Computed values

HfO2/SiO2 on Si(110), O atom (bonded to 4 Hf at 2.10 to 2.38 Å; 2.7 Å from the defect's centre; 4.2 Å into the amorphous HfO2 from the SiO2/HfO2 interface nearest the channel's lower face) at an O vacancy (charge 0; 4.8 Å into the amorphous HfO2 from the SiO2/HfO2 interface nearest the channel's upper face) in a stack by PBEsol ΔSCF on HSE06 geometries (remark: atoms' shifts narrowly missed their lab check; one small model of the interface; includes this model's interface dipole; not converged with the cell's size) => core-level O 1s binding-energy shift (relative to the mean line inside the amorphous SiO2 on the channel's upper face without the defect) -1.33 eV, initial-state part of the O 1s shift (relative to the mean line inside the amorphous SiO2 on the channel's upper face without the defect) 0.03 eV
an extra Ir atom in amorphous SiOₓ with x = 1.5, charge 0, mean over cells' lowest sites by r2SCAN+rVV10 on r2SCAN geometries (remark: not checked against measurements; the glass is a bond-switching model) => solution energy (against bulk Ir) 1.17 eV, solution energy (against a free Ir atom) -6.40 eV
amorphous In-Ga mixed oxide with a molar In-to-Ga ratio of 2:1, O atom (bonded to 2 In and 1 Ga; to 2 In and 2 Ga without the defect; 3.26 Å from the defect) at two interstitial H from a split H2 (charge 0; as one H on metal and a hydroxyl; the metals nearest to either H are In at 1.7 Å, Ga at 2.5 Å, In at 2.7 Å, In at 2.8 Å and In at 3.0 Å) by HSE06 on r2SCAN geometries (remark: such values missed their lab check; a learned potential made the glass; the sign means little, as η is near 1) => quadrupole coupling C_Q of ¹⁷O 2.89 MHz
OH on S's site in free-standing monolayer SnS (puckered) by HSE (remark: the defect holds the carrier little better than the perfect sheet does; an unsure charge correction; such values missed their lab check) => transition level above valence band (-1/-2) 2.64 eV, transition level below conduction band (-1/-2) -0.41 eV, transition level relative to the vacuum level (-1/-2) -2.57 eV
IrAl [Pm-3m], random distribution of W on the Ir sublattice, 6.1 defects per 100 lattice sites, i.e. 12% of the Ir sublattice by GGA-PBEsol => root-mean-square displacement of the atoms from their lattice sites 0.07 Å, largest principal strain against the perfect crystal at equal volume (in any cell, uncertain by up to 2 points) 0.4 %
HfO2/Si(001), O atom (bonded to 3 Hf at 2.02 to 2.07 Å; 3.2 Å from the defect's centre; 3.6 Å into the amorphous HfO2 from the interface) at a Si dangling bond (backed by two Si and one O) with added NH2 (charge 0; 0.4 Å into the amorphous HfO2 from the interface) in a stack by PBEsol ΔSCF on HSE06 geometries (remark: atoms' shifts narrowly missed their lab check; one small model of the interface) => core-level O 1s binding-energy shift (relative to the same atom without the defect) -0.10 eV, initial-state part of the O 1s shift (relative to the same atom without the defect) -0.09 eV, final-state (screening) part of the O 1s shift (relative to the same atom without the defect) -0.01 eV
an intermediate of the gas-phase insertion AlF3 + GeH2 → Al(GeH2F)F2, singlet, with both the old and the new bonds by r2SCAN-D4//ωB97X-D3(BJ) (remark: not checked against measurements) => enthalpy at 298 K relative to the separated reactants -126.8 kJ/mol
Si dangling bond (three O back bonds) near the SiO2/Si(001) interface (model 4), 3.3 Å into the amorphous SiO2 from interface 1, total charge 0, reaction: Si• + H2O → Si-OH + H by r²SCAN (remark: one path at one site in one model; the bonds that change differ from those named; a higher saddle may be missing; only one step of a longer route, starting from an intermediate; not checked against measurements) => energy of the transition state relative to the neutral dangling bond alone and H2O in the gas -0.05 eV